* chalcopyrite copper indium diselenide (#122): PET-OMAD-S (machine-learned potential) average lattice thermal conductivity at room temperature 5.642 W/(m·K), lattice thermal conductivity κ⊥ (normal to c) at room temperature 5.576 W/(m·K), lattice thermal conductivity in the c direction at room temperature 5.775 W/(m·K), orientation-averaged phonon thermal conductivity at room temperature for isotopically pure material 5.678 W/(m·K) [measured: thermal conductivity = 3.7 W/(m K) (chalcopyrite, 300 K), thermal conductivity = 3.7 W/(m K) (298 K), thermal conductivity = 0.086 W/(cm K) (273 K)]
* orthorhombic Ge₃O₈Si (#71): PET-OMAD-S (machine-learned potential) average lattice thermal conductivity at room temperature 33.25 W/(m·K), orientation-averaged phonon thermal conductivity at room temperature for isotopically pure material 34.80 W/(m·K)
* Mg4TiSiO8 (F-43m): r²SCAN average lattice thermal conductivity at room temperature 19.10 W/(m·K), orientation-averaged phonon thermal conductivity at room temperature for isotopically pure material 19.43 W/(m·K)
* tetragonal Mg₂SeTe (#122), +0.75% biaxial strain in the (100) plane: PET-OMat-S (machine-learned potential) average lattice thermal conductivity at room temperature 8.857 W/(m·K), lattice thermal conductivity κ⊥ (normal to c) at room temperature 8.999 W/(m·K), lattice thermal conductivity in the c direction at room temperature 8.574 W/(m·K), orientation-averaged phonon thermal conductivity at room temperature for isotopically pure material 9.168 W/(m·K)
* skippenite (Bi2Se2Te) (R-3m): PET-MAD-S 1.6+D3(BJ) (machine-learned potential) average lattice thermal conductivity at room temperature 2.132 W/(m·K), lattice thermal conductivity κ⊥ (normal to c) at room temperature 2.649 W/(m·K), lattice thermal conductivity in the c direction at room temperature 1.097 W/(m·K), orientation-averaged phonon thermal conductivity at room temperature for isotopically pure material 2.147 W/(m·K) [measured: thermal conductivity = 1.45 W/(m K) (n-type), thermal conductivity = 1.45 W/(m K) (n-type, conductivity 8.3e4 S/m), thermal conductivity = 1.45 W/(m K) (total, n-type)]
* tetragonal zirconium germanate (#141), +1% biaxial strain in the (001) plane: PET-MAD-S 1.6 (machine-learned potential) average lattice thermal conductivity at room temperature 15.77 W/(m·K), lattice thermal conductivity κ⊥ (normal to c) at room temperature 13.97 W/(m·K), lattice thermal conductivity in the c direction at room temperature 19.36 W/(m·K), orientation-averaged phonon thermal conductivity at room temperature for isotopically pure material 16.09 W/(m·K)
* tetragonal Mg₂O₅Zn₃ (#119), -1% biaxial strain in the (001) plane: PET-OMat-S+D3(BJ) (machine-learned potential) average lattice thermal conductivity at room temperature 29.51 W/(m·K), lattice thermal conductivity κ⊥ (normal to c) at room temperature 34.59 W/(m·K), orientation-averaged phonon thermal conductivity at room temperature for isotopically pure material 31.71 W/(m·K)
* cubic Cd₃HgSe₄ (#215): r²SCAN (remark: doubtful) average lattice thermal conductivity at room temperature 1.981 W/(m·K), orientation-averaged phonon thermal conductivity at room temperature for isotopically pure material 1.997 W/(m·K)